Simulation summary

When PbBiO2Cl (Cmcm) is measured, the density is 8.24 g/cm³ (perite, X-ray cell). PbBiO2Cl [Cmcm] was studied in r2SCAN+rVV10, where its D_calc equals 8.34 g/cc, its E_hull (compound itself excluded from the hull) equals -71 meV atom⁻¹ and its cohesive energy per atom equals 4.03 eV/atom.